DFT results

formula & symmetry & functional & result \\
\hline
Y-Pt-Zn compound Y₂Pt₃Zn & #194 & r2SCAN meta-GGA & bandgap calculated with spin–orbit coupling (SOC) 0.00 eV \\
bismuth indium tantalum oxide BiIn₂TaO₈ & #65 & r2SCAN meta-GGA & E_hull 69 meV/atom; crystal binding energy relative to isolated atoms 5.06 eV/atom; theoretical density 8.06 g/cm3; E_form (SOC) -1.876 eV/atom \\
AgSn2Sb3 & Cc & r2SCAN+rVV10 & atomic volume 33.6 Å3/atom \\
PdAg9Au2 & P4/mmm & r2SCAN meta-GGA & atomic volume 17.1 Å3/atom \\